compound; space group; system; method; remark; result
Sn4PtS3Se7; Cm; two-dimensional structure, 1-layer slab; HISS; doubtful; CBM effective mass 0.41 m_0
G-phase MnAl12; -; Cr_Mn defect, on 1 of 4 sublattice sites; r2SCAN+rVV10; -; N(E) within ~0.4 eV of EF 0.289 states/eV per atom